free-standing HfO₂ slab (parent phase: antipolar orthorhombic Pbca, orientation: (100), cation layers: 6), indices based on a 10.0 × 5.2 × 5.0 Å unit cell, +1.5% in-plane biaxial strain, no adsorbates; r2SCAN+rVV10 (remark: not checked against measurements; it may have no barrier to the lower form; only metastable); mean interplanar spacing of cation planes 1 and 2 over both film surfaces, indexed from each surface inwards 2.204 Å; mean interplanar spacing of cation planes 2 and 3 over both film surfaces, indexed from each surface inwards 2.671 Å; mean interplanar spacing of cation planes 3 and 4 over both film surfaces, indexed from each surface inwards 2.254 Å
free-standing ZrO₂ slab (parent phase: monoclinic P21/c, orientation: (-111), cation layers: 5), HCl adsorbed on both faces, 3 per 44 Å² on each; r2SCAN+rVV10 (remark: not checked against measurements); mean interplanar spacing of cation planes 1 and 2 over both film surfaces, indexed from each surface inwards 3.171 Å; mean interplanar spacing of cation planes 2 and 3 over both film surfaces, indexed from each surface inwards 3.177 Å
free-standing Hf₀.₅Zr₀.₅O₂ slab (parent phase: antipolar orthorhombic Pbca, orientation: (100), cation layers: 6), indexed with a = 10.0 Å, b = 5.2 Å, c = 5.1 Å, Hf and Zr on alternating planes, each surface with 1 NH in place of O per 27 Å²; r2SCAN+rVV10 (remark: not checked against measurements); mean interplanar spacing of cation planes 1 and 2 over both film surfaces, indexed from each surface inwards 2.530 Å; mean interplanar spacing of cation planes 2 and 3 over both film surfaces, indexed from each surface inwards 2.692 Å; mean interplanar spacing of cation planes 3 and 4 over both film surfaces, indexed from each surface inwards 2.322 Å